Calculated properties

Task: estimate the RPBE-D3//r2SCAN+rVV10 result for CF2 adsorbed on bare zinc-blende ZnS(110) (coverage 0.82 per nm², intact) (remark: the same calculation in r2SCAN+rVV10 missed its lab check; a bond of the surface opens).
Answer: E_ad (negative values indicate attraction to the surface) -0.70 eV

Q: What does transition-state theory on PBEsol with r2SCAN+rVV10's prefactor give for a single Ru adatom on Cu(111) with Ag in a quarter of its top layer (remark: not checked against measurements; the added element's arrangement is assumed; the prefactor is assumed, and may be tenfold off)?
A: The adatom-surface atom exchange rate per path at 25 °C is 0.0039 s⁻¹, the adatom-surface atom exchange rate per path at 100 °C is 3.8 s⁻¹, the adatom-surface atom exchange rate per path at 250 °C is 9600 s⁻¹ and the adatom-surface atom exchange rate per path at 400 °C is 740000 s⁻¹.

Task: estimate the harmonic transition-state theory on RPBE//rev-vdW-DF2 result for *SiH(CH₃)₃ → *Si(CH₃)₃ + *H on (CH₃)₃CN*-precovered Mo(110), 2.9 (CH₃)₃CN* nm⁻² (1.75 nm² surface supercell) (remark: any barrier to entering the layer is left out; the saddle is mainly another motion than the bond's breaking; may be too fast, as any rise to the separated fragments isn't counted).
Answer: log10 of the reactive sticking probability at 300 °C, assuming no blocking by the layer -25.4

Q: What does ωB97M-V/SMD//B3LYP-D4 give for OH⁻-mediated Ta–O bond scission in the Ta₂O₅ model cluster TaO(OH)₂-OTaO(OH)₂ in water (1 further explicit water, etchant at 1 mol/L, hydrolysis) (remark: this method missed its lab check; the metal has fewer neighbors than in many solids, so may react far more easily than its film; the metal may hold too few waters; with so few waters the barrier may be far off; ωB97M-V's barriers on metals are below measured ones; forms with a further bridge, which can be much lower, were left out)?
A: The gas-phase electronic energy component of the Gibbs free energy of activation at 25 °C is 52.0 kJ/mol, the continuum solvation correction ΔΔG_solv to the free-energy barrier at 25 °C is -5.8 kJ/mol, the zero-point energy contribution to the Gibbs free energy of activation at 25 °C is 0.7 kJ/mol, the thermal enthalpy contribution to the Gibbs free energy of activation at 25 °C is -2.9 kJ/mol and the entropic barrier −TΔS‡ at 25 °C is 4.1 kJ/mol.

Task: estimate the HSE result for a tin–nitrogen defect pair (Sn_Hf–Nᵢ) in m-HfO₂ (charge-state-specific ground-state geometry) (remark: the supercell may bias an open shell's anisotropy; not checked against measurements).
Answer: formation energy change ΔE_form of the defect in charge state 0 for a -1.5% hydrostatic change in cell volume 45 meV, formation energy change ΔE_form of the defect in charge state 0 for a +1.5% hydrostatic change in cell volume -57 meV, ΔE_form (-2% biaxial strain, (001) plane, q = 0) 322 meV, ΔE_form (+2% biaxial strain, (001) plane, q = 0) -280 meV, ΔE_f (q = 0) at -1% strain under uniaxial stress along [100] -37 meV and ΔE_f (q = 0) at +1% strain under uniaxial stress along [100] 37 meV

Q: What does r²SCAN give for a Zn atom (with a share of the trapped electrons; neighbours O at 1.91 and 1.97 Å; nearest metal Ga at 2.49 Å; 1.5 Å from the defect) at an O vacancy (charge 0; the missing O was bonded to 2 In, 1 Ga and 1 Zn; nearest metals Zn at 1.5 Å, Ga at 1.6 Å, In at 2.7 Å, In at 2.7 Å and Zn at 3.2 Å) in non-crystalline In–Ga–Zn oxide with [In]:[Ga]:[Zn] = 2:1:2 (remark: not checked against measurements; a learned potential made the glass; with the core hole its sign may differ)?
A: The initial-state Zn 1s binding energy relative to the average for zinc in the defect-free film is 0.90 eV and the Zn 1s binding energy shift without final-state effects, relative to the same atom in the absence of the defect is 1.11 eV.

Task: estimate the transition-state theory on r2SCAN+rVV10 result for the reaction Si-C + HBr → Si-Br + H-C of one molecule with one Si-C bond in amorphous organosilica (SiCOH) with a quarter of its siloxane linkages replaced by Si-CH₂-Si (represented by Si₃₂C₁₆O₄₈H₃₂) (single typical site: bond length 1.85 Å, Si under attack with 2 O and 2 C neighbors, departing C with 2 H and 2 Si neighbors and angles to the bond of 110°, 110° and 111°) (remark: not checked against measurements; the glass is a bond-switching model; no tunnelling or back reaction).
Answer: log₁₀ A (pre-exponential factor A in s⁻¹, with zero-point correction, 25 °C) 10.9, decadic logarithm of the rate coefficient in s⁻¹ for a molecule in the site neighbouring the bond at 400 °C -2.9, log10 of the number of reactions per bond per second at 400 °C when equilibrated with the gas at 1 bar -5.9, log₁₀ A (pre-exponential factor A in s⁻¹, with zero-point correction, 400 °C) 11.4, decadic logarithm of the rate coefficient in s⁻¹ for a molecule in the site neighbouring the bond at 900 °C 3.3 and log10 of the number of reactions per bond per second at 900 °C when equilibrated with the gas at 1 bar -1.0

Task: estimate the DLPNO-CCSD(T)/CBS//B3LYP-D4 plus ωB97M-V/SMD solvation result for OH⁻-mediated Si–Ge bond scission in the SiGe model cluster SiH₂F-GeH₃ in water (3 extra explicit H2O, [etchant] = 1 M, associative pathway) (remark: this method missed its lab check; rough, as its top isn't a saddle; ωB97M-V's barriers for Ge and SiGe are far above those from measured etch rates).
Answer: free energy of activation ΔG_act (25 °C, max. rise from reactants or any prior minimum) 32.4 kJ/mol and lg(k/s⁻¹) per bond from Eyring theory at 25 °C and c(etchant) = 1 mol/L 7.1

Q: What does PBEsol ΔSCF on HSE06 geometries give for an added Si atom (bonded to 4 N at 1.72 to 1.97 Å; 1.6 Å into the Al0.25Ga0.75N from the interface at the metal face (0001) of Al0.25Ga0.75N) at a Ga dangling bond (backed by three N) with Si in place of the Ga (charge +2; 1.6 Å into the Al0.25Ga0.75N from the interface at the metal face (0001) of Al0.25Ga0.75N) in a stack of SiO₂ on polar-face Al₀.₂₅Ga₀.₇₅N (remark: atoms' shifts narrowly missed their lab check; one small model of the interface; the frozen core made Si's shifts 12% too large in test molecules; includes this model's interface dipole)?
A: The core-level shift (CLS) of Si 2p from its mean binding energy inside the pristine (defect-free) amorphous SiO₂ is 0.54 eV, the initial-state Si 2p CLS vs. the mean line of the defect-free a-SiO₂ interior is 1.79 eV and the screening contribution to the Si 2p binding-energy shift with respect to the average inside the a-SiO₂ without the defect is -1.25 eV.

Q: What does TASK on r2SCAN+rVV10 geometries give for a short-circuited Ru(0001)/HfO₂(111)/Ru(0001) capacitor with a polar Pca2_1 film (6 cation planes thick, hcp Ru strained to fit the film, abrupt single-domain model, polarization counted from cubic fluorite, with 1/2 O added for each outermost cation at its top interface) (remark: not checked against measurements)?
A: The Δ[(φ_n,top + φ_n,bottom)/2] between polarization states (up − down) is -0.01 eV.

Task: estimate the r2SCAN+rVV10 result for the etch step *ReO2 + *O → ReO3(g) (the Re is an adatom, and takes O from the terrace) on Re(0001) with 3.8×10¹⁴ cm⁻² O adsorbed on the terrace (surface unit cell of 1.05 nm²).
Answer: zero-point correction to the activation barrier -0.03 eV

Q: What does HSE06 (partly with r2SCAN force constants) + T-matrix and Boltzmann transport give for substitutional molybdenum in diamond cubic Si in Fd-3m, #227 (q = -1, 1 unpaired spin, without phonon-carrier scattering) (remark: the same calculation in r2SCAN missed its lab check on dopants that give free carriers; leaves out scattering by the defect's spin or reorientation; from a small supercell, whose images affect the defect strongly; the force constants are rough)?
A: The lattice contribution to the thermal conductivity at 300 K with 1 × 10¹⁷ defects per cm³ is 173 W/m·K, the lattice thermal conductivity κ_L (300 K, 1e18 defects/cm³) is 167 W/m·K, the κ_ph (T = 300 K, n_def = 1 × 10¹⁹ cm⁻³) is 138 W/m·K and the lattice thermal conductivity (LTC) with 1 × 10^20 defects/cm^3 at T = 300 K is 76.6 W/m·K.